Simulation summary

formula & space group & case & theory & maximum host-atom displacement Δr$_{max}$ [Å] \\
\hline
RuNi2Si6 & Immm & neutral Ru interstitial, 36-atom cell & GGA-PBEsol & 0.158 \\
B2AlAsSb2 & P3m1 & neutral As interstitial, 24-atom cell & GGA-PBEsol & 1.553 \\
Li & R-3m & neutral Li interstitial, under +2% of biaxial strain in the (111) plane, 36-atom cell & GGA-PBEsol & 0.937 \\
tungsten monoboride & No. 15 & neutral B self-interstitial, 32 atoms per supercell & LDA & 0.900 \\
Hf2ZrTaO8 & Amm2 & neutral Ta interstitial, 24-atom cell & GGA-PBEsol & 0.337 \\
MgTi$_2$P$_2$O$_{10}$ & No. 14 & neutral Ti self-interstitial, 30 atoms per supercell & GGA-PBEsol & 0.310 \\
Al$_7$Te$_{10}$ & No. 155 & neutral interstitial Li, 34 atoms per supercell & GGA-PBEsol & 0.281 \\
L12 Ni3Fe & Pm-3m & neutral H interstitial, 32-atom cell & GGA-PBEsol & 0.032 \\